Computed values

Task: estimate the a relaxation time of 10 fs in r2SCAN result for K2CuAlP2 (P42/m, #84) (temperature: 300, doping: 20).
Answer: n-type PF_max (300 K, τ = 10 fs) 9.3 μW/(cm K²) and p-type power factor maximised over carrier concentration at 300 K for a 10 fs scattering time 17.8 μW/(cm K²)